First-principles data

| crystal | space group | system | functional | remark | result |
|---|---|---|---|---|---|
| diamond cubic elemental silicon | - | substitutional N atom next to a substitutional Bi atom (N_Si–Bi_Si), most stable geometry for each charge state | DFT-HSE06 | - | hydrostatic strain-induced shift in formation energy for charge state q = 0 at ΔV/V = -1.5% -86 meV; hydrostatic strain-induced shift in formation energy for charge state q = 0 at ΔV/V = +1.5% 79 meV; ΔEf at -2% biaxial strain in the (001) plane, lowest-energy defect orientation, q = 0 -181 meV; ΔEf at +2% biaxial strain in the (001) plane, lowest-energy defect orientation, q = 0 103 meV; ΔE_form (-1% strain, uniaxial stress ∥ [110], q = 0, most stable orientation) -110 meV; ΔE_form (+1% strain, uniaxial stress ∥ [110], q = 0, most stable orientation) -48 meV |
| perovskite BaZrO3 with 1 substitutional Zr_Ba and 1 V_Ba in 8 formula units | - | most favourable arrangement found, vanishing stress tensor, Pmm2, pseudocubic setting a ≤ b ≤ c, single domain at 0 K, mechanically clamped | DFT (LDA) | not checked against measurements; the cell is polar, so this may be a frozen ferroelectric's response | large-signal permittivity along b over ±1 MV/cm 33.4; ΔPb from 0 to 1 MV/cm (E ∥ b) 2.87 μC cm⁻²; stored energy density ∫E dP from 0 to 1 MV/cm along b 1.43 J/cm³ |
| an extra Cl atom in amorphous Mo2C | - | mean over cells, without zero-point energy | DFT-r2SCAN | not checked against measurements; an unconverged hop may be higher; for H in metallic glasses such barriers are mostly above the measured ones; a learned potential made the glass | permeation activation energy (per atom, referenced to gas-phase Cl2) 4.33 eV |
| Nb | Im-3m | La migration by the vacancy mechanism, on Nb's site, paired with a vacancy of Nb | RPBE on r2SCAN geometries | not checked against measurements | migration barrier in all three dimensions 1.38 eV; highest transition-state energy among the impurity hops, referenced to the ground-state impurity–vacancy complex 1.38 eV; Eb(solute–vacancy), with Eb > 0 for attraction 1.28 eV |
| zinc-blende SiGe | F-43m | Sn on Ge's site next to a vacancy of Si, an ordered alloy, in its lowest form at each charge | DFT-HSE06 | the spin is unsure; not checked against measurements | CTL (0/-1) referenced to the valence band edge, cell volume changed hydrostatically by -1.5% 0.458 eV; CTL (0/-1) referenced to the valence band edge, cell volume changed hydrostatically by +1.5% 0.485 eV; (0/-1) transition level above the valence band maximum under -2% biaxial (001) in-plane strain, for the lowest-energy orientation 0.244 eV; (0/-1) transition level above the valence band maximum under +2% biaxial (001) in-plane strain, for the lowest-energy orientation 0.267 eV; CTL (0/-1) from the valence band edge at -1% strain, [110] uniaxial loading, most favourable orientation 0.380 eV; CTL (0/-1) from the valence band edge at +1% strain, [110] uniaxial loading, most favourable orientation 0.399 eV |
| Mg/Ta co-doped rocksalt GaN with 8.33% Mg and 4.17% Ta on the cation sites | - | zero external stress, random alloy modelled by one Ga42Mg4Ta2N48 SQS | DFT (LDA) | the same calculation in r2SCAN+rVV10 missed its lab check | total energy difference with respect to the wurtzite phase 693.3 meV per formula unit |
| cubic Y2O3 | Ia-3 | Si on Y's site, on the Y site with 6 O neighbours at a mean 2.28 Å, net spin 1 μB at charge +2 and 0 μB at charge +1 | HISS | such values missed their lab check | vertical emission energy for radiative capture of an electron by the defect in charge state +2 3.75 eV |
| InGaZnO4 quenched into the amorphous state at 3 K ps⁻¹ | - | O atom (neighbours Ga at 1.85 Å (which has 5 O), Zn at 2.15 Å (4 O), In at 2.23 Å (6 O), In at 2.25 Å (5 O); 2.44 Å from the defect) at an O vacancy (charge +2; the missing O was bonded to 2 In and 1 Ga; nearest metals Ga at 2.3 Å, In at 2.5 Å, Zn at 2.6 Å, In at 2.9 Å and Zn at 3.2 Å) | DFT-r2SCAN | such values missed their lab check; a learned potential made the glass; includes a lasting rearrangement of the glass | C_Q(¹⁷O) 3.80 MHz; EFG asymmetry parameter η 0.53 |